First-principles data

According to r2SCAN, RbLaIn2I6 (rubidium lanthanum indium iodide) (R3) has a theoretical density of 4.019 g/cm³, a mean nearest-neighbour distance of 3.282 Å, an a of 8.759 Å, a length of lattice vector c of 22.68 Å and an average nearest-neighbor distance at the 6-coordinate La site of 3.191 Å. According to HSE06, Cs2MgZnSTe2 (Cm) has a computed E_gap of 2.99 eV. At the PBEsol level, the Ba-Ir-Cu compound Ba2IrCu (R3m) (at a pressure of 2 GPa) (remark: without LO-TO splitting) shows a top zone-centre optical mode of 210 cm-1. At the HSE06 level, Ba2VO4 (barium vanadium oxide) (I4/mmm) (+3% isotropic strain within the (100) plane) shows a net magnetic moment μ of 0.14 μ_B/atom. At the LDA level, LaNiZn (P4/nmm) shows a density of states within about 0.2 eV of the Fermi energy of 0.693 states/eV per atom. According to rigid-ion Morse (force field), CaZnO2 (calcium zinc oxide) (P3121) has a V/N of 13.9 Å³ per atom. At the HSEsol+SOC level, Ge3Pb11 (R3m) shows a computed E_gap of 0.00 eV. At the rev-vdW-DF2 level, CdSbAs (P3m1) (remark: without LO-TO splitting) shows a top zone-centre optical mode of 150 cm-1.